| Formula | Space group | Functional | Remark | Mixing energy relative to Rb2SrZn2S4 and Rb2SrZn2Se4 in the C2/m structure [meV/atom] |
|---|---|---|---|---|
| monoclinic Rb2SrZn2Se3S | Cm | revTPSS | doubtful: it includes the strain energy of another functional's geometry | 8.520 |
| Rb2SrZn2SeS3 | Cm | HSE | doubtful: it includes the strain energy of another functional's geometry | -2.341 |